OFR2 predicts that Ag₆CdIn (P4/mmm) has a computed VBM–CBM gap of 0.00 eV.
r2SCAN+rVV10 predicts that Mn₂Ir₄GaAl (P4/mmm) has a volume of 13.6 Å³/atom.
HSEsol gives SrGeV₂O₈ (P-3) a computed VBM–CBM gap of 4.70 eV.
LDA predicts that Nb5C4N (R-3m) has a computed VBM–CBM gap of 0.00 eV.
HISS predicts that C₄H₈N₂S₂ (C2/c) (at 6 GPa) has a computed lowest direct band-gap energy E_dir of 5.572 eV and a hole conductivity effective mass (directional harmonic mean) of 2.143 m0.
r2SCAN predicts that BaSrNi₂Zn₂Ge₄ (C222) (at 4 GPa) has a unit-cell parameter a of 5.950 Å, a length of lattice vector b of 10.41 Å, a c-axis length of 5.971 Å, a mass per unit volume of 6.859 g/cc, an avg. NN distance rNN of 2.614 Å and a minimum distance from Sr to its nearest neighbors of 3.251 Å.
PBEsol predicts that Cs₂KYBr₆ (Fm-3m) (+3.6% biaxial strain in the (001) plane, other dimensions held) has a conduction-band effective mass of 0.37 m0.
PBEsol predicts that FeIn₂SnO₆ (R-3) (spins alternating (10-10) planes) has a magnetization M of 0.00 μB per atom.
evGW0@PBEsol gives Mg5S3Se2 (Immm) a computed VBM–CBM gap of 3.24 eV.
HSE06 gives AgAuCu3In (P-3m1) (P-3m1 order with 0% unlike pairs) a near-Fermi-level density of states (DOS, window half-width ≈ 0.4 eV) of 0.243 states/eV per atom.
r2SCAN predicts that ZnHfO₃ (Amm2) has a computed lowest direct band-gap energy E_dir of 3.225 eV.
PBEsol gives MgY2Ni9 (R3m) (-1.5% biaxial strain in the (10-10) plane) a volume of 13.1 Å³/atom.
PBEsol predicts that TaNbPd3 (P4mm) has a volume of 15.8 Å³/atom.
r2SCAN predicts that CuGeF4 (C2/c) (at 6 GPa) has a volume of 12.1 Å³/atom.
In experiments on Sb2O5 (C2/c), the formation enthalpy is -232 kcal/mol (298 K). TM gives Sb2O5 (Cmmm) an E_f of -1.36 eV atom⁻¹.
r2SCAN predicts that Ag₂CuIn₄ (C2/m) (at 2 GPa) has a near-Fermi-level density of states (DOS, window half-width ≈ 0.2 eV) of 0.347 states/eV per atom.